At the PBEsol level, Sr2PbSnO6 in P21/c shows a direction-averaged optical dielectric constant of 5.476 and a long-wavelength refractive index n∞ averaged over polarisation directions of 2.340.
According to LDA, alpha-RbN₃ has a direction-averaged optical dielectric constant of 2.590, a long-wavelength refractive index n∞ averaged over polarisation directions of 1.609 and a refractive index difference ne − no of -0.209.
At the PBEsol level, triclinic Be₂Al₂Si₂P₅N in P1, triclinic (remark: doubtful) shows a direction-averaged optical dielectric constant of 10.00 and a long-wavelength refractive index n∞ averaged over polarisation directions of 3.163.
At the r2SCAN level, monoclinic Cu₂Ga₂SSe₃ in C2, monoclinic (remark: doubtful) shows a direction-averaged optical dielectric constant of 8.912 and a long-wavelength refractive index n∞ averaged over polarisation directions of 2.985.
According to PBEsol, orthorhombic MgCd₅Te₆ in C222, orthorhombic (remark: doubtful) has a direction-averaged optical dielectric constant of 8.181 and a long-wavelength refractive index n∞ averaged over polarisation directions of 2.860.
According to PBEsol, orthorhombic SnPtO₄ in Fdd2, orthorhombic (remark: doubtful) has a direction-averaged optical dielectric constant of 7.726 and a long-wavelength refractive index n∞ averaged over polarisation directions of 2.780.
According to LDA, 2H-ScCuO₂ has a direction-averaged optical dielectric constant of 6.031, a long-wavelength refractive index n∞ averaged over polarisation directions of 2.456 and a refractive index difference ne − no of -0.147.
At the r2SCAN+D3(BJ)-ATM level, triclinic LiCaBO₃ in P1̄, triclinic shows a direction-averaged optical dielectric constant of 2.739 and a long-wavelength refractive index n∞ averaged over polarisation directions of 1.655.
At the PBEsol level, trigonal RbScGeBr₆ in P312, trigonal shows a direction-averaged optical dielectric constant of 3.776, a long-wavelength refractive index n∞ averaged over polarisation directions of 1.943 and a refractive index difference ne − no of -0.323.
According to PBEsol, K2Mg3GeP4 in C222 (remark: doubtful) has a direction-averaged optical dielectric constant of 7.096 and a long-wavelength refractive index n∞ averaged over polarisation directions of 2.664.
According to LDA, rhombohedral BaSrHf₂O₆ in R3, rhombohedral has a direction-averaged optical dielectric constant of 4.025, a long-wavelength refractive index n∞ averaged over polarisation directions of 2.006 and a refractive index difference ne − no of -0.084.
According to LDA, rhombohedral CdCN₂ in R3̄m, rhombohedral (-0.5% isotropic strain within the (0001) plane) has a direction-averaged optical dielectric constant of 4.592, a long-wavelength refractive index n∞ averaged over polarisation directions of 2.143 and a refractive index difference ne − no of 0.734.
According to r2SCAN+D3(BJ), CaWO4 in I41/a (+2% uniaxial strain along [001], other dimensions held) has a direction-averaged optical dielectric constant of 3.550, a long-wavelength refractive index n∞ averaged over polarisation directions of 1.884 and a refractive index difference ne − no of 0.012. Experiment gives unstrained CaWO4 (I41/a) an electronic permittivity of 3.4 (in the basal plane). Experiment gives unstrained CaWO4 (scheelite, I41/a) a refractive index of 1.918 (at 589 nm) and a size of the birefringence of 0.017 (single crystal, natural gem mineral).
According to PBEsol, rhombohedral LuZnPO in R3̄m, rhombohedral (remark: doubtful) has a direction-averaged optical dielectric constant of 8.849 and a long-wavelength refractive index n∞ averaged over polarisation directions of 2.975.
At the r2SCAN level, monoclinic LuNbS₄ in C2/c, monoclinic (remark: doubtful) shows a direction-averaged optical dielectric constant of 11.41 and a long-wavelength refractive index n∞ averaged over polarisation directions of 3.378.
According to PBEsol, KLi5F6 in C2/m has a direction-averaged optical dielectric constant of 2.090 and a long-wavelength refractive index n∞ averaged over polarisation directions of 1.446.
According to PBEsol, tetragonal Li₂YLuS₄ in I4̄m2, tetragonal has a direction-averaged optical dielectric constant of 6.403, a long-wavelength refractive index n∞ averaged over polarisation directions of 2.530 and a refractive index difference ne − no of -0.061.
At the r2SCAN level, monoclinic Rb₂AcBiS₄ in P2/m, monoclinic (under an applied pressure of 2 GPa) shows a direction-averaged optical dielectric constant of 5.314 and a long-wavelength refractive index n∞ averaged over polarisation directions of 2.305.
At the r2SCAN+D3(BJ)-ATM level, tetragonal Be₂Zn₃S₄Se in I4̄m2, tetragonal ([100]–[001] shear strain: +3.6%) shows a direction-averaged optical dielectric constant of 5.380 and a long-wavelength refractive index n∞ averaged over polarisation directions of 2.319.
At the r2SCAN+D3(BJ)-ATM level, tetragonal Ta₂SbAsO₁₀ in P4̄, tetragonal shows a direction-averaged optical dielectric constant of 4.246, a long-wavelength refractive index n∞ averaged over polarisation directions of 2.061 and a refractive index difference ne − no of 0.036.
At the r2SCAN level, tetragonal RaTe₃ in P4̄2₁m, tetragonal (remark: doubtful) shows a direction-averaged optical dielectric constant of 9.297 and a long-wavelength refractive index n∞ averaged over polarisation directions of 3.049.
According to PBEsol, monoclinic CsInS₂ in C2/c, monoclinic has a direction-averaged optical dielectric constant of 3.969 and a long-wavelength refractive index n∞ averaged over polarisation directions of 1.992.
According to PBEsol, triclinic Zn₃CdAs₄O₁₄ in P1, triclinic has a direction-averaged optical dielectric constant of 3.923 and a long-wavelength refractive index n∞ averaged over polarisation directions of 1.981.
According to PBEsol, trigonal Mg₂CdHgTe₄ in P3m1, trigonal (remark: doubtful) has a direction-averaged optical dielectric constant of 8.300 and a long-wavelength refractive index n∞ averaged over polarisation directions of 2.881.